When a (101̄0) slab of BaZnOSe (P6₃mc) is calculated with r2SCAN, the surface energy is 0.42 J/m2.
We ran HSE06 on Y6Bi17IrO36 (P1) and found that its calculated band gap is 2.29 eV.